rev-vdW-DF2 on r²SCAN+rVV10 geometries gives one Kr atom in fluorosilicate glass (SiOF) with 7 atomic percent fluorine (model composition Si36F8O68) (remark: not checked against measurements; the glass is a bond-switching model) a barrier to permeation (highest point of the easiest path through the glass, relative to the free gas, median over 5 cells) of 1.01 eV and a barrier to diffusion (highest point of the easiest path through the glass, relative to the lowest site, median over 5 cells) of 1.25 eV.